With r²SCAN+U, we obtain for the O3-KCrO₂(101̄4) surface an ionization potential of 2.83 eV.
With r²SCAN+rVV10, we obtain for the (0001) surface of Tl6SnBr8 in R-3 an ionization potential of 5.50 eV.
Calculations on the (0001) surface of PtCr2O8 in P-3 (no spin) with r²SCAN+rVV10 yield an ionization potential of 8.58 eV.
With r²SCAN+rVV10, we obtain for the InSbSi₂Te₆(0001) surface in P312 an ionization potential of 5.22 eV.